| Formula | Space group | Method | Result | expt. |
|---|---|---|---|---|
| luzonite Ga0.75Al0.25As | P-43m | HSE06 | calculated VBM–CBM gap 1.74 eV | Ga0.75Al0.25As (alloy, F-43m): band gap = 1.81 eV (film, 300 K, direct, reflectivity) |
| zinc beryllium oxide ZnBe2O3 | Cmc21 | r2SCAN | density 4.42 g cm⁻³; energy relative to the most stable decomposition products 20 meV per atom; cohesive energy of the solid 5.42 eV/atom | - |
| intermetallic Ti2CuAu2 | I4/mmm | r2SCAN | E_form -0.34 eV/atom | - |
| Li10Ba2Cu19 | P-6m2 | a learned potential, on slabs that it relaxed and DFT didn't | weighted surface energy ⟨γ⟩ from the Wulff construction (slabs optimised with an ML potential, not with DFT) 0.60 J m-2; percentage area of the dominant form in the equilibrium habit, from slabs optimised with a machine-learned interatomic potential and not DFT 59 %; flatness of the Wulff polyhedron based on surface slabs relaxed only with a machine-learned force field 2.87; equilibrium crystal shape (ECS) elongation from MLFF-relaxed slabs without DFT relaxation 1; sphericity of the equilibrium crystal shape from slabs relaxed with a machine-learning potential rather than DFT 0.77 | - |